AM05 predicts that the (10-10) surface of Sr2Ni3 (space group P-3m1) (14.0 Å film) (remark: doubtful: it includes the strain energy of another functional's geometry) has a surface energy per unit area of 1.4 J/m^2.
r2SCAN gives the (110) surface plane of Ru-Pt-Pd compound RuPt<sub>4</sub>Pd (space group No. 123) (3.9 Å film) a surface energy per unit area of 2.2 J/m^2.
MEAM (force field) predicts that the (110) surface of Fe3Co2Ni (space group P4mm) (5.2 Å film) has a surface energy per unit area of 2.2 J/m^2.
r2SCAN+rVV10+SOC gives the (10-10) surface of BeZn2STe2 (space group P63mc) (6.9 Å film) (remark: doubtful: it includes the strain energy of another functional's geometry) a surface energy per unit area of 0.4 J/m^2.
PBEsol gives the (100) surface plane of Fe-Co-Pd-Ni compound Fe<sub>2</sub>CoPdNi<sub>2</sub> (space group No. 12) (11.3 Å film) a surface energy per unit area of 2.4 J/m^2.
r2SCAN+SOC predicts that the (001) surface plane of La-Ag-Cu compound LaAgCu (space group No. 12) (11.5 Å film) (remark: doubtful: it includes the strain energy of another functional's geometry) has a surface energy per unit area of 1.0 J/m^2.
HISS gives the (11-20) surface plane of B<sub>2</sub>GeNb<sub>4</sub>Sn (space group No. 187) (6.5 Å film) (remark: doubtful: it includes the strain energy of another functional's geometry) a surface energy per unit area of 2.7 J/m^2.
r2SCAN predicts that the (100) surface plane of Mg-W-Rh compound Mg<sub>3</sub>WRh<sub>4</sub> (space group No. 139) (6.5 Å film) has a surface energy per unit area of 1.9 J/m^2.
PBEsol gives the (100) surface plane of Ba<sub>2</sub>MgP<sub>2</sub> (barium magnesium phosphide) (space group No. 36) (8.9 Å film) a surface energy per unit area of 0.9 J/m^2.
HSE06 gives the (010) surface plane of Ta-W-Mo compound TaW<sub>2</sub>Mo (space group No. 44) (6.7 Å film) (remark: doubtful: it includes the strain energy of another functional's geometry) a surface energy per unit area of 3.6 J/m^2.
PBEsol predicts that the (110) surface plane of inverse Heusler CoFe<sub>2</sub>Ge (4.0 Å film) has a surface energy per unit area of 2.2 J/m^2.
r2SCAN gives the (100) surface plane of Ge<sub>3</sub>SiTiW (space group No. 5) (4.2 Å film) a surface energy per unit area of 1.1 J/m^2.
SOGGA predicts that the (010) surface of Mg2GaGe (space group P21/m) (4.0 Å film) (remark: doubtful: it includes the strain energy of another functional's geometry) has a surface energy per unit area of 0.8 J/m^2.
HSE06 predicts that the (110) surface plane of Sc-Rh-Co compound Sc<sub>3</sub>RhCo<sub>2</sub> (space group No. 123) (8.8 Å film) (remark: doubtful: it includes the strain energy of another functional's geometry) has a surface energy per unit area of 1.8 J/m^2.
HSE06 predicts that the (100) surface plane of Y<sub>2</sub>Al<sub>3</sub>Si<sub>2</sub> (yttrium aluminum silicide) (space group No. 12) (9.9 Å film) (remark: doubtful: it includes the strain energy of another functional's geometry) has a surface energy per unit area of 1.3 J/m^2.
OFR2 predicts that the (100) surface plane of Ti-Fe compound Ti<sub>4</sub>Fe (space group No. 87) (14.1 Å film) (remark: doubtful: it includes the strain energy of another functional's geometry) has a surface energy per unit area of 2.4 J/m^2.